[r2SCAN] Sc8GeAs5 (space group I-4), niobium atom occupying a scandium lattice site (site 2 of 2), 1 out of 16: energy of substitution = 1.24 eV
[r2SCAN] hafnium tantalum chromium nitride HfTaCrN3 (space group C2/m) (remark: doubtful): max. Γ phonon freq. (computed cell) = 668.9 1/cm